Simulation summary

| compound | space group | method | result |
|---|---|---|---|
| Al2 Ga2 N5 Sc1 | Imm2, No. 44 | DFT (r2SCAN) | polycrystalline shear modulus in the Voigt-Reuss-Hill approximation 84.98 GPa; Hill-averaged Young's modulus 221.7 GPa; Poisson's ratio ν<sub>H</sub> in the Hill approximation 0.304; longitudinal wave speed c<sub>L</sub> in a polycrystal 8.270 km/s; polycrystalline transverse sound velocity 4.385 km/s |
| Mg4 Se5 Sn4 Te3 | Cmm2, No. 35 | hybrid DFT (HSE06) | calculated band-gap energy 1.11 eV |